Calculated properties

MoSSe/MoSSe bilayer (AbA BcB, bottom layer S-Mo-Se, top layer Se-Mo-S, both read upward), ε_biaxial = +2%, registry given bottom first, anions in caps by optB86b-vdW (remark: not checked against measurements) -> electrostatic potential step (vacuum above minus below) -46.0 mV, interlayer shear mode of rigid layers 19.2 cm-1, interlayer breathing mode of rigid layers 31.9 cm-1, splitting of the top two valence bands at K 53 meV, mean electrostatic potential at the upper layer's atoms minus the lower's -43.6 mV
Ge(100)-2×1 with the dangling bond of every dimer atom saturated by one H, etch step (*Ge)2Ge(OH)2 + H2O(g) → (*Ge)Ge(OH)3 + *GeH (H2O breaking the Ge-Ge back bond; once the site has reacted with 1 H2O), simulation box with 1.28 nm² in-plane area by r²SCAN+rVV10 -> zero-point correction to the activation barrier (from the adsorbed state) -0.18 eV, zero-point correction to the transition-state energy (relative to the separated reactants) -0.07 eV, zero-point correction to the adsorption energy before reaction 0.11 eV, zero-point correction to the reaction energy (from the separated reactants to the product) 0.00 eV
monolayer of WSe2, one impact of a neutral 50 eV Ar atom, incident along the normal, on a line that passes 1.12 Å from Se at the top and 1.16 Å from W 1.7 Å below the top, slab at 0 K by PBEsol on r²SCAN geometries (remark: not checked against measurements; a longer run might end differently; one trajectory, not a mean) -> lasting energy change (of the relaxed slab and whatever left it, at rest, over the untouched slab and the free projectile) 16.02 eV
InAl3P4 (P-43m), interstitial Ru, an ordered alloy by DD-RSH-CAM (remark: a lower state may be missing; this method missed its lab check on levels) -> zero phonon line (electron capture at charge +1) 1.32 eV, relaxation energy (electron capture at charge +1) 0.26 eV, mean phonon energy (electron capture at charge +1) 34 meV, lower bound on the Huang Rhys factor (electron capture at charge +1) 7.6, classical barrier to nonradiative capture (electron capture at charge +1) 1.09 eV, emission peak if radiative (electron capture at charge +1) 1.07 eV
the gas-phase protolysis Al(CH3)2Cl + PH3 → Al(CH3)2(PH2) + HCl by PW6B95-D3(BJ)//ωB97X-D3(BJ) -> reaction enthalpy at 298 K 123.8 kJ/mol
dissociation of adsorbed SiCH3 into adsorbed CH3 and Si on Co/Si-terminated CoSi2(110) by harmonic transition-state theory on rev-vdW-DF2 (remark: this method missed its lab check on barriers) -> log10 of the forward rate constant in s⁻¹ (200 °C) -3.4, log10 of the forward rate constant in s⁻¹ (300 °C) -0.6, log10 of the forward rate constant in s⁻¹ (400 °C) 1.4, log10 of the backward rate constant in s⁻¹ (300 °C, per site at unit coverages) 5.8
gaseous RuI2(CO)2, name: dicarbonyldiiodoruthenium by binary-encounter-Bethe (BEB) theory on G0W0 levels//ωB97X-D3(BJ) (remark: not checked against measurements) -> total electron-impact ionization cross section at 70 eV 21.9 Å², total electron-impact ionization cross section at 100 eV 20.9 Å², total electron-impact ionization cross section at 200 eV 16.4 Å², total electron-impact ionization cross section at 500 eV 9.55 Å², total electron-impact ionization cross section at 1000 eV 5.78 Å²
gaseous InHEt2, name: diethylhydridoindium by binary-encounter-Bethe (BEB) theory on Hartree-Fock orbitals with an ωB97M-V threshold (remark: this method missed its lab check) -> peak total electron-impact ionization cross section 15.9 Å²
the aqueous cleavage of the Al-N bond of AlF2(H2O)-NHAl(OH)2(H2O) (a cluster model of AlN) by HF, 3 further explicit waters, etchant at 1 mol/L, a path on which the metal first binds the new group by r²SCAN-D4/SMD//B3LYP-D4 (remark: this method missed its lab check; the change with temperature is unreliable; the metal has fewer neighbors than in many solids, so may react far more easily than its film; the metal may hold too few waters; ωB97M-V's barriers on metals are below measured ones; forms with a further bridge, which can be much lower, were left out) -> log10 of the Eyring rate per bond in s⁻¹ (80 °C, 1 mol/L of etchant) 6.2
reaction Rh(hfac)(CO)2* + H* → Rh(CO)2* + Hhfac* on Rh(211), Hhfac: hexafluoroacetylacetone (enol), hfac: hexafluoroacetylacetonate by r²SCAN+rVV10//rev-vdW-DF2 (remark: this method puts whole depositions too far uphill; the slab's lower magnetic state isn't used) -> reaction energy (each species adsorbed separately) -0.34 eV
amorphous indium gallium zinc oxide with an atomic ratio of In:Ga:Zn = 4:1:1, In atom (neighbours O at 2.13, 2.14, 2.14 and 2.15 Å; H at 1.85 Å; nearest metal In at 3.28 Å; 1.85 Å from the defect) at interstitial H (charge -1; as H on metal; nearest metals In at 1.8 Å, In at 2.1 Å, Zn at 3.0 Å, In at 3.1 Å and In at 3.4 Å) by r²SCAN ΔSCF (remark: not checked against measurements; a learned potential made the glass; usually not the lowest form at this charge; without the cell's charged background, about 0.2 eV higher per unit of positive charge) -> core-level In 3d binding-energy shift (relative to its element's mean in the defect-free film) -0.05 eV
isolated Al adatom at the B-type step (triangular microfacet) on Pd(111) by PBEsol (remark: the same calculation in r2SCAN+rVV10 missed its lab check on barriers; the adatom is metastable, as it's lower once it enters or rearranges the surface; the program warned about an electronic state) -> hopping barrier on the upper terrace 0.160 eV, hopping barrier along the step's foot 0.313 eV, barrier for descending the step by a hop, from its upper edge 0.640 eV, Ehrlich-Schwoebel barrier by a hop (descent saddle less terrace saddle) 0.508 eV, barrier for descending the step by exchange, from its upper edge 0.114 eV, Ehrlich-Schwoebel barrier by exchange (descent saddle less terrace saddle) -0.017 eV
the gas-phase protolysis Mo(CH3O)Cl3 + CH3OH → Mo(CH3O)2Cl2 + HCl by r²SCAN-D4//ωB97X-D3(BJ) (remark: the same calculation in ωB97M-V missed its lab check on activation energies; the saddle lies below the separated products) -> activation enthalpy at 298 K (from separated reactants, triplet path) -26.3 kJ/mol
AlN(10-10) with one OH on each surface Al atom and one H on each surface N atom, Cl atom (bonded to Al; accepting an H bond from O; one of 3 alike) of intact adsorbed AlCl3, surface coverage 1.08 nm⁻² by r²SCAN ΔSCF on r²SCAN+rVV10 geometries (remark: its lab check passed, but had no case like this; the surface is metastable, as it has a lower form; a bond of the surface opens) -> core-level Cl 2p3/2 binding energy (from the vacuum level of the adsorbate-free surface, calibrated to one measured line) 203.59 eV
bare bixbyite In2O3(111), surface O atom (bonded to 3 In, and to Mo of the adsorbate; 0.3 Å below the adsorbate-free surface's top heavy atom) beside intact adsorbed MoO2Cl2, coverage 0.56 per nm² by HSE06 ΔSCF on r²SCAN+rVV10 geometries (remark: its lab check passed, but had no case like this; at best metastable, as a reacted form is lower) -> core-level O 1s binding energy (from the vacuum level of the adsorbate-free surface, calibrated to one measured line) 536.01 eV, core-level O 1s binding-energy shift (relative to the substrate's own line) 1.11 eV
hexagonal gallium nitride, iron–arsenic defect pair (Fe_Ga–As_N), charge +2, spin 5/2, about Cs symmetry, nucleus: Fe with 3 N at 1.91 Å and 1 As at 2.32 Å, part of the defect and with the most spin by DD-PBE0 on HSE06 geometries (remark: transition-metal guests' couplings missed their lab check; a state with opposed spins is lower; not HSE06's ground state; the orbital term is left out, and may be large) -> isotropic ⁵⁷Fe hyperfine coupling a -8.83 MHz, axial ⁵⁷Fe hyperfine coupling b (A∥ = a + 2b) -2.43 MHz
bixbyite yttrium oxide, vacancy–silicon defect pair (V_O–Si_Y), charge -1, C1 symmetry, local vibrational mode: the 2nd highest of 2 by RPBE at r²SCAN's lattice (remark: its lab check passed, but had no case like this) -> harmonic wavenumber 679 cm-1
TiN(001)–amorphous SiO2–TiN(001) junction with O added at an areal density of 1.7 nm⁻², added F atom (bonded to 1 Si at 1.65 Å and 1 Ti at 2.21 Å with an angle of 128°; 2.0 Å into the amorphous SiO2 from the electrode's outer plane) at F on O's site (2.0 Å into the amorphous SiO2 from the electrode's outer plane) in a stack by r²SCAN ΔSCF (remark: atoms' shifts narrowly missed their lab check; one small model of the interface; the oxide's binding energies are probably too high) -> core-level F 1s binding energy (from the Fermi level, calibrated to one measured line) 687.23 eV
SiH2CH3 on the Si-terminated PtSi(011) surface (axes b < a < c) with a precoverage of 7.6 F per nm², slab area 1.58 × 10⁻¹⁴ cm² per cell by rev-vdW-DF2 (remark: the surface itself rearranges; the layer rearranges into a lower form than its reference; may include a further rebuilding of the surface) -> net Bader charge on the adsorbate 0.48 e, work function change on adsorption -0.25 eV, highest harmonic wavenumber of the adsorbate 3064 cm-1
nickel disilicide (Fm-3m), diffusion of interstitial iridium by optB86b-vdW on r²SCAN geometries (remark: not checked against measurements) -> migration barrier (in all three dimensions) 3.07 eV, solution energy at the highest saddle (against bulk Ir) 3.30 eV
amorphous In-Ga-Zn oxide (In:Ga:Zn = 1:3:6), Zn atom (bonded to 3 O and 1 H; to 4 O without the defect; 1.68 Å from the defect) at an O vacancy holding one H (charge +1; as H on metal; the missing O was bonded to 1 In, 1 Ga and 2 Zn; nearest metals Zn at 1.9 Å, Zn at 2.0 Å, Ga at 2.4 Å, In at 2.4 Å and Zn at 2.9 Å) by r2SCAN (remark: not checked against measurements; a learned potential made the glass; without the cell's charged background, about 0.2 eV higher per unit of positive charge; with the core hole its sign may differ) -> initial-state Zn 1s binding-energy shift (relative to its element's mean in the defect-free film) 0.65 eV, initial-state Zn 1s binding-energy shift (relative to the same atom without the defect) 0.49 eV
W on Hf's site near the interface of amorphous HfO2 on monolayer WSe2, 1.8 Å into the amorphous HfO2 from interface 1, at a site bonded to 5 O, Fermi level at the VBM of monolayer WSe2, against bcc W and hcp Hf by HISS (remark: one site in one model; includes a wider rearrangement of the stack; not converged with the cell's size; a hybrid's energy for a metal is a doubtful reference; not checked against measurements) -> formation energy (charge -1) 7.89 eV, formation energy (charge -2) 9.76 eV
non-crystalline HfO2 carrying 6.7 fluorine atoms per nm² of surface, Zr atom (bonded to 4 Cl, and to 2 F of the surface) of intact adsorbed ZrCl4, surface coverage 0.84 nm⁻² by r²SCAN ΔSCF on r²SCAN+rVV10 geometries (remark: not checked against measurements; one small patch, and a learned potential made the glass; the surface is metastable, as it has a lower form; a bond of the surface opens; less sure for a transition metal in a compound) -> core-level Zr 3d5/2 binding-energy shift (relative to Zr bonded to 4 Cl in gaseous ZrCl4) -0.47 eV, initial-state part of the Zr 3d5/2 shift (relative to Zr bonded to 4 Cl in gaseous ZrCl4) 0.65 eV, final-state (screening) part of the Zr 3d5/2 shift (relative to Zr bonded to 4 Cl in gaseous ZrCl4) -1.12 eV
freestanding (101)-oriented tetragonal Hf0.5Zr0.5O2 (P42/nmc) thin film with a thickness of 6 cation layers, indexed on a 3.6 × 3.6 × 5.2 Å cell, Hf and Zr in alternate planes, bare, doped with 1 Y for Hf and 1 interstitial H per 45 Å² cell, dopants in the second cation layer by PBEsol on r²SCAN+rVV10 geometries (remark: not checked against measurements; the doped film is only metastable) -> solution energy (taking up bixbyite Y2O3 and H2O and giving off monoclinic HfO2) -0.311 eV per Y, change on doping in the vacuum-level step (face near the dopants minus far face) 0.02 eV